Computed values

CaNiCu2 (space group R-3m) was studied in DFT-r2SCAN, where its volume equals 15.1 Å³/atom.

Within DFT-r2SCAN, CuZrSnS4 (space group No. 74) is found to have a volume of 21.1 Å³/atom.

Pt2IrS6 (space group C2/m) was studied in r2SCAN+rVV10, where its volume equals 19.2 Å³/atom.

Within DFT-r2SCAN, SrCa4Au5 (space group No. 123) is found to have a volume of 24.2 Å³/atom.

Within DFT-r2SCAN, La2CuAl3 (space group No. 69) is found to have a volume of 24.2 Å³/atom.

RbBr2Cl (space group No. 160) was studied in r2SCAN+rVV10, where its volume equals 31.4 Å³/atom.

Zr6CoCu (space group No. 139) was studied in DFT-r2SCAN, where its volume equals 20.0 Å³/atom.

Ni5Pd4Pt (space group No. 123) was studied in DFT-r2SCAN, where its volume equals 12.9 Å³/atom.

Within DFT-r2SCAN, SrCa5S6 (space group C2/m) is found to have a volume of 23.9 Å³/atom.

Within DFT-r2SCAN, Li3Y3TiS8 (space group No. 166) is found to have a volume of 20.9 Å³/atom.

Within r2SCAN+rVV10, Nb3Br7Cl (space group No. 156) is found to have a volume of 25.4 Å³/atom.

Y2PtAu3 (space group Pmm2) was studied in DFT-r2SCAN, where its volume equals 21.4 Å³/atom.

AgTi2Te4 (space group No. 2) was studied in r2SCAN+rVV10, where its volume equals 25.9 Å³/atom.

Within r2SCAN+rVV10, K3Ac2ScS6 (space group No. 12) is found to have a volume of 28.1 Å³/atom.

Within DFT-r2SCAN, Li3Mg2TaO6 (space group No. 12) is found to have a volume of 9.4 Å³/atom.

Within DFT-r2SCAN, CaRh2GaGe (space group No. 129) is found to have a volume of 17.8 Å³/atom.

miguelromeroite (Mn5(HAsO4)2(AsO4)2·4H2O) was studied in r2SCAN+U, where its volume equals 10.5 Å³/atom.

Within DFT-r2SCAN, V2Rh3Ir3 (space group No. 38) is found to have a volume of 13.6 Å³/atom.

Ba4Gd2Cd3S10 (space group Cmc21) was studied in r2SCAN+rVV10, where its volume equals 26.2 Å³/atom.

RhCu5Au2 (space group I4/mmm) was studied in DFT-r2SCAN, where its volume equals 13.3 Å³/atom.

Within DFT-r2SCAN, Ba2AgZn4Ge3 (space group P-4m2) is found to have a volume of 21.8 Å³/atom.

C11H9F3N2O3 (space group No. 2) was studied in r2SCAN+rVV10, where its volume equals 9.7 Å³/atom.

Within r2SCAN+rVV10, AuGaSe2 (space group No. 121) is found to have a volume of 25.8 Å³/atom.

Within r2SCAN+rVV10, Ba2AtBr3 (space group No. 115) is found to have a volume of 40.9 Å³/atom.

Within DFT-r2SCAN, Rb4LiF6 (space group Cc) is found to have a volume of 21.5 Å³/atom.

Within DFT-r2SCAN, FeNi2ZnC (space group P4/mmm) is found to have a volume of 10.7 Å³/atom.

Within r2SCAN+rVV10, Cs2PtTeSe (space group No. 44) is found to have a volume of 34.5 Å³/atom.

V5Ir4Pt (space group No. 123) was studied in DFT-r2SCAN, where its volume equals 13.8 Å³/atom.

Within DFT-r2SCAN, Re4Si7 (space group Cm) is found to have a volume of 13.7 Å³/atom.

Y2Cu2Si3 (space group No. 63) was studied in DFT-r2SCAN, where its volume equals 17.2 Å³/atom.

KTl2AcBr6 (space group No. 14) was studied in r2SCAN+rVV10, where its volume equals 37.0 Å³/atom.

titanium(III) sulfide (Ti2S3) (space group No. 167) was studied in DFT-r2SCAN, where its volume equals 17.8 Å³/atom.